formula, symmetry, system, functional, median mean free path Λ of thermal energy carriers [nm], median group speed of heat-conducting phonon modes [km/s], median phonon lifetime (heat-carrying modes) [ps]
BeZnSn2As4, I-4, at 600 K, r2SCAN, 93, 2.2, 36
Hf2SeS3, P-3m1, at 300 K, r2SCAN+rVV10, 94, 2.6, 48
trigonal ordered Ge0.25Si0.75O2, "P3_221, trigonal", at a temperature of 300 K, r2SCAN, 41, 3.5, 11
KAmSe4, P4/nbm, at 300 K, r2SCAN+rVV10, 18, 1.7, 10
monoclinic ZnNaKO2, "C2/c, monoclinic", at a temperature of 300 K, r2SCAN, 2.7, 2.4, 1.2
tetragonal MnCuCs2Cl6, "P4/nmm, tetragonal", at a temperature of 300 K, r2SCAN+U+rVV10, 7.8, 1.9, 4.0
hauerite (MnS2), Pa-3, at 300 K, r2SCAN, 31, 2.9, 8.3
monoclinic copper(II) niobate, -, at a temperature of 600 K, r2SCAN, 9.5, 2.7, 3.4
rhombohedral nickelous carbonate, "R-3c, rhombohedral", at a temperature of 600 K, r2SCAN+U, 11, 3.8, 2.6
tetragonal YbClF, "P4/nmm, tetragonal", at a temperature of 600 K, r2SCAN, 5.1, 2.0, 2.8
orthorhombic CrScMgS4, "Imma, orthorhombic", at a temperature of 300 K, r2SCAN, 140, 3.4, 38
enstatite (magnesium metasilicate), -, at a temperature of 600 K, r2SCAN, 11, 4.2, 2.5
rhombohedral ThSc3Rb3Te8, "R-3m, rhombohedral", at a temperature of 300 K, r2SCAN+rVV10, 16, 1.5, 12
rhombohedral GdRbO2, "R-3m, rhombohedral", at a temperature of 300 K, r2SCAN, 18, 2.4, 8.2
schafarzikite-type MgSb2O4, -, at a temperature of 300 K, r2SCAN, 33, 2.3, 14
monoclinic ordered Sr1.5Ca0.5CuO3, "Cm, monoclinic", at a temperature of 300 K, r2SCAN, 28, 3.3, 8.0
BaMg2Bi2, P-3m1, at 300 K, r2SCAN+rVV10, 46, 1.5, 33
K3BiTe3, P213, at 300 K, r2SCAN+rVV10, 16, 1.1, 12
orthorhombic LiSi2N3, "Cmc2_1, orthorhombic", at a temperature of 300 K, r2SCAN, 140, 5.9, 22
tetragonal Au2Sr5O8, "I4/mmm, tetragonal", at a temperature of 600 K, r2SCAN, 9.5, 2.8, 3.2
monoclinic IrSiS, "P2_1/c, monoclinic", at a temperature of 300 K, r2SCAN, 200, 3.0, 63
monoclinic Ti2PbO6, "C2/m, monoclinic", at a temperature of 600 K, r2SCAN, 5.5, 2.9, 2.5
monoclinic Th2PbRb2Te6, "C2/m, monoclinic", at a temperature of 300 K, r2SCAN+rVV10, 19, 1.3, 14
rhombohedral Al8C3N4, "R-3m, rhombohedral", at a temperature of 300 K, r2SCAN, 65, 5.2, 12